bare Au(111), ordered monolayer of the phosphonic acid C6H2F5O3P (R-PO(OH)2 → RPO3H* + ½ H2, R = pentafluorophenyl), 2.75 molecules per nm², 1 per cell by rev-vdW-DF2 (remark: not checked against measurements; without the herringbone reconstruction) → ΔE_rxn per molecule (vs uncoated surface + gas, negative if favourable) -0.63 eV, monolayer formation energy per unit area from the uncoated surface and the gas (negative if favourable) -1.7 eV/nm², φ (uncoated substrate) 5.48 eV
tetragonal germania, mercury on the germanium site, charge 0, spin 1, about D2h symmetry, nucleus: O with 3 Ge at 1.87 to 1.91 Å, 4.45 Å from the atom with the most spin, mean of 8 alike by DD-PBE0 on HSE06 geometries → isotropic hyperfine interaction with the oxygen-17 nucleus -1.14 MHz, anisotropic ¹⁷O hyperfine coupling constant b (A∥ = a + 2b) -1.21 MHz, ¹⁷O quadrupolar coupling constant CQ 7.99 MHz, Voronoi spin population of the atom 0.012 electrons
diamond cubic Si (Fd-3m), interstitial Re, charge 0, spin 1/2, about D2 symmetry, nucleus: Si with 4 Si at 2.35 to 2.39 Å and 1 Re at 2.72 Å, 2.72 Å from the atom with the most spin, mean of 2 alike, the lower in axial coupling's size of 2 such by HSE06 (remark: rough, as it's sensitive to the k-mesh; the isotropic part lacks core polarization) → A_iso(²⁹Si) 13.0 MHz, axial component b of the ²⁹Si hyperfine tensor (A∥ = a + 2b) -0.65 MHz
a-In–Ga–Zn–O with cation ratio In:Ga:Zn = 1:2:1, O atom (bonded to 1 In, 1 Ga and 1 Zn; 3.85 Å from the defect) at interstitial H (charge +1; as a hydroxyl; nearest metals Ga at 2.5 Å, Zn at 2.5 Å, Zn at 2.6 Å, In at 2.8 Å and Ga at 3.0 Å) by HSE06 on r2SCAN geometries (remark: such values missed their lab check; a learned potential made the glass) → ¹⁷O quadrupolar coupling constant C_Q 6.39 MHz
hafnon (hafnium silicate), oxygen-site vacancy complexed with yttrium on the hafnium site, charge 0, spin 1/2, about Cs symmetry, nucleus: Hf with 8 O at 2.09 to 2.27 Å, 3.64 Å from the atom with the most spin by PBEsol on HSE06 geometries (remark: this charge is never the stable one; the isotropic part lacks core polarization) → A_iso(¹⁷⁷Hf) 27.3 MHz, ¹⁷⁷Hf anisotropic hyperfine parameter b (A∥ = a + 2b) 2.29 MHz
ruthenium aluminide (Pm-3m), titanium atoms randomly occupying aluminum lattice sites, defect-to-lattice-site ratio 2.8:100, corresponding to 6% of the aluminum positions by LDA on PBEsol geometries → N(EF) 0.78 states/(eV atom)
fluorinated bixbyite In2O3(111), with 10.1 F per nm², etch step *InF3 + *O + HF(g) + H2O(g) → *InF3-F + *O-H + H2O(g) (HF splitting its H-F bond over InF3 and O, with H2O as the proton's relay), at a site with one In that starts bonded to O at 2.09, O at 2.17, O at 2.29, F at 2.11, F at 2.16 and F at 2.24 Å, 1.78 nm² cell by transition-state theory on rev-vdW-DF2//r2SCAN+rVV10 (remark: not checked against measurements; a higher saddle may lie on the way; a lower path may exist; a surface atom is also pulled from its site; the products lie above the transition state; the surface has many forms, and lower ones may exist) → log10(k/s⁻¹) for barrier crossing from the adsorbed state at 25 °C -6.5, log10(k/s⁻¹) for barrier crossing from the adsorbed state at 250 °C 1.9, log10(k/s⁻¹) for barrier crossing from the adsorbed state at 600 °C 6.3
amorphous InGaZnO4 surface carrying 6.9 × 10¹⁴ OH/cm², band of the O-H stretch of weakly hydrogen-bonded OH bonded to Ga (one mode per cell) at the reacting site before the step O-H* + AlMe3 → O-AlMe2* + CH4, 1.2 nm² supercell by rev-vdW-DF2 (remark: one small patch, and a learned potential made the glass) → mean bond length ⟨r⟩ of the stretching bonds 0.974 angstrom
zinc oxide (P63mc), B4 phase, fixed isotropic pressure 8 GPa, tensile axis [0001], all other stresses relaxed, hydrostatic state as the reference for stress and strain by r2SCAN → minimum Zn–O distance at maximum stress among atoms that are neighbors in the unstrained crystal 1.98 angstrom, d_max(Zn–O) at peak stress over pairs that are neighbors at zero strain 2.19 angstrom
freestanding (111)-oriented Hf0.5Zr0.5O2 thin film 6 cation layers thick, cut from the ferroelectric orthorhombic Pca2_1 phase, polar axis c, Hf and Zr in alternate planes, with 1 × (OH⁻ added on the positive face and H⁺ added on the negative face), doped with 1 Sr for Hf and 1 O vacancy per 45 Å² cell, dopants in the outermost cation layer at the polarization's negative face by LDA on r2SCAN+rVV10 geometries (remark: not checked against measurements; includes a lasting rearrangement of the host) → solution energy E_sol referenced to NaCl-type SrO and monoclinic HfO2 -1.469 eV per Sr
amorphous In-Ga oxide (In:Ga = 2:1), In atom (neighbours O at 2.14, 2.14, 2.15, 2.17, 2.21 and 2.44 Å; nearest metal Ga at 3.18 Å; 2.62 Å from the defect) at interstitial H (charge +1; as a hydroxyl; nearest metals In at 2.5 Å, In at 2.6 Å, In at 2.8 Å, Ga at 2.8 Å and In at 3.1 Å) by r2SCAN (remark: not checked against measurements; a learned potential made the glass; without the cell's charged background, about 0.2 eV higher per unit of positive charge; with the core hole its sign may differ) → initial-state In 1s core-level binding energy shift relative to the In average in the defect-free film 0.02 eV, In 1s binding energy shift without final-state effects, relative to the same atom in the absence of the defect 0.30 eV
hexagonal La2O3 (P-3m1), Fe on La's site, net spin 4 μB at charge -1 and 3 μB at charge -2 by DD-r2SCAN (remark: it has rearranged away from the named sites; a real capture probably passes through an excited state; one vibration describes it poorly; the host also self-traps holes; from an extrapolated curve; such barriers missed their lab check, and real ones can be far lower) → non-radiative hole-capture barrier by Marcus theory, starting from charge state -2 1.72 eV
Ru2Al3 (I4/mmm), substrate-free layer, 2.14 nm thick, parallel to the (001) plane, 15 atomic planes, both surfaces ending in Al 1.26 Å above the adjacent Ru plane as cut by PBEsol + non-self-consistent spin-orbit coupling on rescaled r2SCAN geometries → N(EF) 0.222 states/(eV atom)
wurtzite AlN (P63mc), Co on Al's site, charge -2, spin 1, about C1 symmetry by HSE06 → total aluminum spin population -0.01 electrons, total cobalt spin population 1.94 electrons, total nitrogen spin population 0.06 electrons
first intermediate in the aqueous cleavage of the Si-B bond of SiF3-BH3⁻ (a cluster model of boron-doped silicon) by HF2⁻, 3 further explicit waters, etchant at 1 mol/L, associative path; at this point: adduct by B3LYP-D4/C-PCM (remark: continuum solvation is poor at so high a charge) → silicon–boron separation along the bond to the leaving group 1.999 angstrom
free-standing (-111) slab of monoclinic (P21/c) HfO2 with 6 cation layers, 2 H2O on each face, 2 Al_Hf + 1 V_O per 44 Å² cell, dopants in the surface cation layer by r2SCAN on r2SCAN+rVV10 geometries (remark: the same calculation in r2SCAN+rVV10 missed its lab check; includes a lasting rearrangement of the host) → segregation energy relative to the film center (negative = favorable) -1.113 eV per Al